DFT results

Crystal & Case & Theory & Remark & E_seg,min (from a substitutional site in bulk CuAl2, negative if bound) [eV] \\
\hline
Ta substituting for Cu at the (112)[1-10] symmetric tilt grain boundary in θ-CuAl2 & one solute atom per 0.83 nm² & RPBE & not checked against measurements & -1.22 \\